DFT results

Compound; Functional; Remark; Reaction free energy with each gas at 1 bar (300 °C) [eV]
reaction [RhCl(PF3)2]2(g) → 2 Rh(s) + 4 PF3(g) + Cl2(g); rev-vdW-DF2; this method missed its lab check, putting depositions too far uphill; -0.14